cubic BiCu4In [F-43m] was studied in PET-OMat-S (machine-learned potential), where its shear modulus (Hill average) equals 19.31 GPa, its Young's modulus (Hill average) equals 54.06 GPa, its Poisson's ratio (Hill average) equals 0.400, its longitudinal speed of sound in a polycrystal equals 3.459 km/s, its transverse speed of sound in a polycrystal equals 1.412 km/s and its elastic Debye temperature equals 186.8 K.